Simulation summary

| Formula | Space group | Case | Method | Calculated bandgap [eV] | measured |
|---|---|---|---|---|---|
| LiTl3Ga3Bi | P4mm, no. 99 | under +3.6% shear between [110] and [001] | r2SCAN | 0.00 | - |
| BC2N | Pmm2 | -1.5% biaxial strain in the (100) plane | TASK | 2.19 | unstrained BC2N (phase not stated): band gap = 2.0 eV |